Computed values

formula & system & theory & remark & net Si atom uptake per ALD cycle at 400 °C [atoms/nm²] & net Ti atom uptake per ALD cycle at 400 °C [atoms/nm²] \\
\hline
thermal ALD of TiSi on TiSi(210) with Si termination (lattice axes b < c < a), Ti(N(CH$_3$)$_2$)4 then SiH$_4$ & doses: 10 Pa for 2 s then 100 Pa for 10 s, with 5 s purges & a mean-field microkinetic model on rev-vdW-DF2 (worse than guessing on published processes) & this model missed its lab check; growth from the precursor alone may be false; the model has no sink for the precursor's carbon, so any that stays limits growth; saturation is unsure, as dense layers rebuild the surface; no growth of TiSi, with solid C favoured; that may be false, as this functional puts deposition too far uphill & 0.00 & 0.00 \\